Simulation summary

## CsRb2BiF6 in R3, #146
CAM-B3LYP results
bulk modulus: 23 GPa

## Ca8ZnAg3 in P422, #89
PET-OMat-S (machine-learned potential) results
bulk modulus: 27 GPa

## InB4P4Sb in I-4, #82
PBEsol results
bulk modulus: 127 GPa

## HfPtS3Te in P3m1, #156
rVV10 results
bulk modulus: 41 GPa

## SrFe2C2 in I4/mmm, #139
PBEsol results
bulk modulus: 135 GPa

## TaMoGe2Si2 in Amm2, #38
PBEsol results
bulk modulus: 187 GPa

## TiSnPt2S7Te in Cm, #8
PBEsol results
bulk modulus: 49 GPa

## Mg2TaN3 in Cmc21, #36
PET-OMAD-S (machine-learned potential) results
bulk modulus: 125 GPa